Calculated properties

sX-LDA gives Y$_{6}$InBiO$_{2}$ in Fm-3m a density of states within about 0.2 eV of the Fermi level of 0.838 states/eV per atom.
r2SCAN predicts that ScPt6Zn in P4/mmm has a density of states within about 0.2 eV of the Fermi level of 0.734 states/eV per atom.